DFT results

We ran HSE06 on r2SCAN geometries on an O atom (bonded to 2 In and 1 Zn; 3.80 Å from the defect) at an O vacancy (charge 0; the missing O was bonded to 2 In and 2 Zn; nearest metals Zn at 1.4 Å, In at 1.8 Å, Zn at 2.3 Å, In at 3.1 Å and Zn at 3.2 Å) in non-crystalline In–Ga–Zn oxide with [In]:[Ga]:[Zn] = 1:3:2 (remark: such values missed their lab check; a learned potential made the glass) and found that its ¹⁷O quadrupole coupling constant (C_Q) is 5.28 MHz.
When an O atom (bonded to 1 In and 2 Ga; 3.57 Å from the defect) at an O vacancy holding one H (charge -1; as H on metal; the missing O was bonded to 2 In and 2 Zn; nearest metals Zn at 1.8 Å, Zn at 2.0 Å, In at 2.1 Å, In at 2.6 Å and Zn at 3.8 Å) in amorphous InGaZnO4 is calculated with r²SCAN (remark: such values missed their lab check; a learned potential made the glass; it may ionize in a larger cell; metals trap two of the electrons, and in HSE06 such forms are almost never as stable as charge +1), the ¹⁷O quadrupole coupling constant (C_Q) is 4.90 MHz and the EFG asymmetry parameter η is 0.33.
We ran LAK on r2SCAN geometries on an O atom (bonded to 2 Ga and 1 Zn; 3.28 Å from the defect) at an O vacancy holding one H (charge -1; as H on metal; the missing O was bonded to 1 In, 2 Ga and 1 Zn; nearest metals Ga at 1.8 Å, In at 1.9 Å, Ga at 2.3 Å, Zn at 2.3 Å and Ga at 3.5 Å) in amorphous In-Ga-Zn oxide (In:Ga:Zn = 3:2:1) (remark: such values missed their lab check; a learned potential made the glass; metals trap two of the electrons, and in HSE06 such forms are almost never as stable as charge +1) and found that its ¹⁷O quadrupole coupling constant (C_Q) is 3.25 MHz.
When an O atom (bonded to 2 In and 1 Ga; 2.32 Å from the defect) at interstitial H (charge +1; as a hydroxyl; nearest metals In at 2.4 Å, In at 2.4 Å, In at 3.0 Å, Ga at 3.1 Å and Ga at 3.1 Å) in a-InGaO (In:Ga = 2:1) is calculated with LAK on r2SCAN geometries (remark: such values missed their lab check; a learned potential made the glass), the ¹⁷O quadrupole coupling constant (C_Q) is 4.74 MHz.
When an O atom (bonded to 3 In at 2.03 to 2.11 Å) in non-crystalline In–Ga–Zn oxide with [In]:[Ga]:[Zn] = 4:1:1 (defect-free, quenched sample 7) is calculated with HSE06 on r2SCAN geometries (remark: such values missed their lab check; a learned potential made the glass), the ¹⁷O quadrupole coupling constant (C_Q) is 5.00 MHz.
We ran r²SCAN on an O atom (bonded to 1 In and 2 Ga at 1.85 to 2.23 Å) in a-InGaO (In:Ga = 1:2) (defect-free, quenched sample 7) (remark: such values missed their lab check; a learned potential made the glass) and found that its ¹⁷O quadrupole coupling constant (C_Q) is -5.13 MHz and its EFG asymmetry parameter η is 0.67.
We ran HSE06 on r2SCAN geometries on an O atom (bonded to 2 In and 1 Ga; 2.67 Å from the defect) at interstitial H (charge -1; as H on metal; nearest metals In at 2.0 Å, In at 2.0 Å, Ga at 2.6 Å, Zn at 3.2 Å and In at 3.3 Å) in amorphous In-Ga-Zn oxide (In:Ga:Zn = 2:3:1) (remark: such values missed their lab check; a learned potential made the glass; usually not the lowest form at this charge) and found that its ¹⁷O quadrupole coupling constant (C_Q) is 3.53 MHz.
We ran HSE06 on r2SCAN geometries on an O atom (bonded to 2 Ga and 1 Zn; 3.86 Å from the defect) at interstitial H (charge -1; as H on metal; nearest metals Zn at 1.7 Å, Zn at 1.8 Å, Zn at 2.3 Å, Zn at 2.4 Å and Zn at 2.7 Å) in a-GaZnO (Ga:Zn = 1:1) (remark: such values missed their lab check; a learned potential made the glass; usually not the lowest form at this charge; includes a lasting rearrangement of the glass) and found that its ¹⁷O quadrupole coupling constant (C_Q) is 5.87 MHz.
When an O atom (bonded to 2 Ga and 1 Zn; 3.41 Å from the defect) at an O vacancy (charge 0; the missing O was bonded to 1 Ga and 3 Zn; nearest metals Zn at 1.4 Å, Ga at 1.6 Å, Zn at 2.4 Å, Zn at 2.6 Å and Zn at 3.3 Å) in non-crystalline In–Ga–Zn oxide with [In]:[Ga]:[Zn] = 1:3:6 is calculated with r²SCAN (remark: such values missed their lab check; a learned potential made the glass; includes a lasting rearrangement of the glass), the ¹⁷O quadrupole coupling constant (C_Q) is 5.50 MHz and the EFG asymmetry parameter η is 0.48.
We ran LAK on r2SCAN geometries on an O atom (bonded to 1 Ga and 3 Zn; 3.56 Å from the defect) at interstitial H (charge -1; as a hydroxyl; nearest metals Zn at 2.4 Å, Ga at 2.4 Å, Zn at 2.5 Å, Zn at 2.7 Å and Zn at 2.7 Å) in a-GaZnO (Ga:Zn = 1:5) (remark: such values missed their lab check; a learned potential made the glass; metals trap two of the electrons, and in HSE06 such forms are almost never as stable as charge +1; includes a lasting rearrangement of the glass) and found that its ¹⁷O quadrupole coupling constant (C_Q) is 3.13 MHz.
When an O atom (bonded to 2 Ga; 3.71 Å from the defect) at an O vacancy holding one H (charge +1; as H on metal; the missing O was bonded to 3 Ga; nearest metals Ga at 1.7 Å, Ga at 2.1 Å, Ga at 2.3 Å, Ga at 3.3 Å and Ga at 3.3 Å) in Ga2O3 in the amorphous state is calculated with r²SCAN (remark: such values missed their lab check; a learned potential made the glass), the ¹⁷O quadrupole coupling constant (C_Q) is 5.93 MHz and the EFG asymmetry parameter η is 0.73.
We ran LAK on r2SCAN geometries on an O atom (bonded to 2 In and 2 Zn; 3.34 Å from the defect) at an O vacancy (charge +2; the missing O was bonded to 1 In and 3 Zn; nearest metals Zn at 1.9 Å, Zn at 2.4 Å, Zn at 2.4 Å, In at 2.6 Å and Zn at 3.1 Å) in non-crystalline In–Ga–Zn oxide with [In]:[Ga]:[Zn] = 2:1:2 (remark: such values missed their lab check; a learned potential made the glass) and found that its ¹⁷O quadrupole coupling constant (C_Q) is 2.80 MHz.